Simulation summary

PBE predicts that a (100)-oriented surface of MnP-type nickel germanide (5.4 Å film) has a density of states within about 0.2 eV of the Fermi level of 0.557 states/eV per atom.
PBEsol+D3(BJ) predicts that a (111)-oriented surface of copper (22.7 Å film) has a density of states within about 0.2 eV of the Fermi level of 0.313 states/eV per atom.
LDA gives a (100)-oriented surface of LaNi2P2 in I4/mmm (6.0 Å film) a density of states within about 0.2 eV of the Fermi level of 0.827 states/eV per atom.
r²SCAN predicts that a (101)-oriented surface of Th2Ag in I4/mcm (6.8 Å film) has a density of states within about 0.2 eV of the Fermi level of 1.429 states/eV per atom.
r²SCAN predicts that a (010)-oriented surface of NbW2MoSi8 in Cmmm (7.9 Å film) has a density of states within about 0.2 eV of the Fermi level of 0.440 states/eV per atom.
PW91 predicts that the (110) surface of In2AgSn in P4/mmm (9.4 Å film) has a density of states within about 0.2 eV of the Fermi level of 0.565 states/eV per atom.
PBE predicts that the (10-10) surface of PtPb in P63/mmc (15.2 Å film) has a density of states within about 0.2 eV of the Fermi level of 0.614 states/eV per atom.
rVV10 gives a (111)-cut slab of TiPt3 (about 9 Å thick, with Ir for the outermost Pt) a density of states within about 0.2 eV of the Fermi level of 0.825 states/eV per atom.
PBEsol gives a (001)-oriented surface of rock-salt hafnium nitride (9.0 Å film) a density of states within about 0.2 eV of the Fermi level of 0.426 states/eV per atom.
PBEsol predicts that a (11-20)-oriented surface of ScBC in P6_3/mmc (4.4 Å film) has a density of states within about 0.2 eV of the Fermi level of 0.479 states/eV per atom.
r²SCAN gives TaW2Mo2 in C2/m a density of states within about 0.2 eV of the Fermi level of 0.410 states/eV per atom.
RPBE predicts that a (311)-oriented surface of nickel diarsenide in Fm-3m (8.8 Å film) has a density of states within about 0.2 eV of the Fermi level of 0.520 states/eV per atom.
PBEsol predicts that a (110)-oriented surface of FeCu in P4/mmm (7.0 Å film) has a density of states within about 0.2 eV of the Fermi level of 0.860 states/eV per atom, a spin polarisation near the Fermi level of -60.17 % and a largest spin moment on one atom of 2.822 μB.
PBEsol gives B2 MgY a density of states within about 0.2 eV of the Fermi level of 1.260 states/eV per atom and a mean Fermi velocity of 3.014 10⁵ m/s.
PBE predicts that CaBe2Ge2 in P4/nmm has a density of states within about 0.2 eV of the Fermi level of 0.141 states/eV per atom.
PBEsol predicts that TaNbC2 in P-6m2 has a density of states within about 0.2 eV of the Fermi level of 0.428 states/eV per atom and a mean Fermi velocity of 6.258 10⁵ m/s.
optB88-vdW gives a 2D slab of 3R-niobium disulfide (2 layers) a density of states within about 0.2 eV of the Fermi level of 0.897 states/eV per atom.
LDA gives a (001)-oriented surface of WMo2 in Cmcm (6.7 Å film) (remark: doubtful) a density of states within about 0.2 eV of the Fermi level of 0.895 states/eV per atom.
PBE gives the (110) surface of MgCuSn in F-43m (4.4 Å film) (remark: doubtful) a density of states within about 0.2 eV of the Fermi level of 0.550 states/eV per atom.
r²SCAN gives a (11-20)-oriented surface of C3Si5 in R3m (4.8 Å film) a density of states within about 0.2 eV of the Fermi level of 0.239 states/eV per atom.
PBEsol predicts that a (100)-oriented surface of Ti2VMoN2 in Imm2 (4.0 Å film) has a density of states within about 0.2 eV of the Fermi level of 0.919 states/eV per atom.
PBE gives a (10-10)-cut slab of ruthenium (about 12 Å thick, with Co for the outermost Ru) a density of states within about 0.2 eV of the Fermi level of 1.209 states/eV per atom, a spin polarisation near the Fermi level of -7.41 % and a largest spin moment on one atom of 1.529 μB.
rev-vdW-DF2 predicts that the (100) surface of LaRhSi3 in I4mm (4.2 Å film) has a density of states within about 0.2 eV of the Fermi level of 0.652 states/eV per atom.
PBEsol gives a (001)-cut slab of tungsten disilicide (about 12 Å thick) a density of states within about 0.2 eV of the Fermi level of 0.477 states/eV per atom.